InB2P2Sb [P3m1] | PBEsol | enthalpy of formation 0.23 eV per atom
Zr2FeZn3 [R-3m] | MACE-MPA-0 (machine-learned potential) | enthalpy of formation -0.21 eV per atom
K2HfF4Cl2 [C2/m] | r²SCAN+SOC | enthalpy of formation -3.21 eV per atom
Na2PtO2 [P-3m1] | r2SCAN | enthalpy of formation -0.68 eV per atom
HfTiNbZn [P4mm] | r2SCAN | enthalpy of formation -0.08 eV per atom
Ga4TeS3 [P3m1] | HSE06+D3(BJ) | enthalpy of formation -0.67 eV per atom
Zr3SiSe [Cmcm] | OFR2 | enthalpy of formation -0.91 eV per atom
Hg3STeSe [P21] | r²SCAN+rVV10 | enthalpy of formation -0.20 eV per atom
Tl2HSCl [P4mm] | r²SCAN+SOC | enthalpy of formation -0.56 eV per atom
TaTi2Mo5 [I4/mmm] | PET-OMat-S (machine-learned potential) | enthalpy of formation -0.10 eV per atom
CuAlSiO4 [Imma] | PBEsol | enthalpy of formation -2.12 eV per atom
MgPtPdSn [F-43m] | HSE06 | enthalpy of formation -0.83 eV per atom